Simulation summary

[rev-vdW-DF2] N at a subsurface interstitial site of Sc-terminated ScSi(010), axes c < a < b, the most weakly bound atom of an adsorbed layer of 10.3 N atoms/nm² (6 per cell), with the others left on the surface, most stable site up to 2.15 Å deep: N height above the topmost atoms of the clean surface = -0.99 Å, shortest d(N–Si) = 1.76 Å, shortest d(N–Sc) = 2.14 Å, distance between N and its nearest N neighbour in the adsorbed layer = 2.66 Å, N Bader charge = -2.06 e